Computed values

formula & symmetry & functional & remark & result \\
\hline
LuCuO₂ & #194 & GGA-PBEsol & - & static permittivity 11.3 \\
Ti₄FeNi & #123 & HSE12 & without LO-TO splitting & top optical phonon 359 cm-1 \\